Calculated properties

PET-OMAD-S (machine-learned potential) gives monoclinic Si5C (P2/m, no. 10) (under biaxial strain of -0.75% in the (001) plane) a volume of 16.1 Å³ per atom.
PET-OMat-S (machine-learned potential) predicts that trigonal TiCo2Si6 (P-3m1, no. 164) (under biaxial strain of -2% in the (11-20) plane) has an energy relative to the unstrained cell of 7.723 meV/atom and a mean in-plane stress, positive in tension of -4.452 GPa.
hybrid DFT (HSE06) predicts that K2MnF4 (Fmmm) (on the lattice of Rb2MnF4) has a largest spin moment on one atom of 4.625 μB. Measurements on unstrained K2MnF4 (tetragonal, I4/mmm) find an ordered moment of 4.5 μB (for Mn, neutron diffraction).
DFT (r2SCAN) gives matlockite-type gadolinium oxychloride a largest spin moment on one atom of 6.754 μB.
DFT-PBEsol gives cubic SnHg3S4 (P-43m, no. 215) (biaxially strained by +2% in the (001) plane, cell otherwise fixed) (remark: doubtful: the gap is so narrow that the bands may be inverted) a mean electron mass of 0.30 electron masses.
hybrid DFT (HSE06) gives tetragonal Mg2ZrRh4Ge (P4/mmm, no. 123) an elastic constant C33 of 248.9 GPa, an elastic constant C44 of 76.65 GPa, a Poisson's ratio (Hill average) of 0.307, a longitudinal speed of sound in a polycrystal of 5.649 km/s, a transverse speed of sound in a polycrystal of 2.983 km/s and an elastic Debye temperature of 404.3 K.
WC gives monoclinic Ag2Nb2SeS5 (Cm, no. 8) a density of states within about 0.2 eV of the Fermi level of 0.064 states/eV per atom.
DFT (r2SCAN) gives trigonal Ag4CuIn3 (P3m1, no. 156) a density of states within about 0.2 eV of the Fermi level of 0.269 states/eV per atom.
MACE-MPA-0 (machine-learned potential) predicts that orthorhombic W3CrB4 (Imm2, no. 44) (uniaxial [100] strain of +0.75%) has a volume of 10.0 Å³ per atom.
r2SCAN+D3(BJ) gives monoclinic C4H4N8O2 (P21/c, no. 14) (+2.4% uniaxial deformation along [001], cell otherwise fixed) (remark: doubtful) a mean electron mass of 5.47 electron masses.
DFT-PBEsol gives tetragonal Nb5Ag2 (I4/mmm, no. 139) (under biaxial strain of +1.2% in the (110) plane) a density of states within about 0.2 eV of the Fermi level of 0.879 states/eV per atom, an energy relative to the unstrained cell of 3.021 meV/atom and a mean in-plane stress, positive in tension of 2.595 GPa.
DFT-PBEsol predicts that triclinic Sr2LaRuO6 (P-1, no. 2) has a net moment of 0.30 μB per atom.
hybrid DFT (HSE06) predicts that orthorhombic Zr2Co4MgZn (Amm2, no. 38) has a volume of 13.9 Å³ per atom.
N12-SX gives cubic SrMnIn3 (Pm-3m, no. 221) (uniaxial [001] strain of +2%) a calculated band gap of 0.00 eV.
r2SCAN+rVV10 gives 2H-tungsten ditelluride (uniaxial [11-20] strain of +0.75%) a lattice constant a of 3.548 Å, a lattice constant c of 14.22 Å, a density of 9.361 g/cm³, a mean distance to the nearest neighbour of 2.725 Å, a shortest distance from Te to its first shell of neighbours of 2.725 Å and a longest distance from Te to its first shell of neighbours of 2.730 Å. As measured, unstrained WTe2 (orthorhombic, Pmn21) has a density of 9.44 g/cm³.
hybrid DFT (HSE06) predicts that cubic NbRu2Zn (Fm-3m, no. 225) (cell parameters taken from WRu2Zn) has a calculated band gap of 0.00 eV.